Calculated properties

monoclinic ordered Hg0.25Zn0.5Cd0.25S0.25Se0.75 (Cm, No. 8); PET-OMat-S (machine-learned potential); volume 26 Å³/atom
rhombohedral ordered Mg0.5Hg1.5IrCu3 (R3m, No. 160); DFT-PBEsol; density of states within about 0.4 eV of the Fermi level 0.439 states/eV per atom; shear modulus (Hill average) 45.87 GPa; Young's modulus (Hill average) 124.8 GPa; highest zone-centre vibration of the computed cell 314.9 cm⁻¹; energy of mixing from Mg2IrCu3 and Hg2IrCu3 in the R-3m structure -22.67 meV/atom; Poisson's ratio (Hill average) 0.360
HfIr2Si2 (I4/mmm); PET-OMat-S (machine-learned potential); shear modulus (Hill average) 81.85 GPa; Young's modulus (Hill average) 217.0 GPa; elastic constant C11 301.3 GPa; elastic constant C12 183.9 GPa; elastic constant C13 133.4 GPa; elastic constant C33 360.2 GPa
monoclinic ordered Sb2Te0.5Se2.5 (Cm, No. 8); r2SCAN+rVV10; calculated smallest direct gap 0.280 eV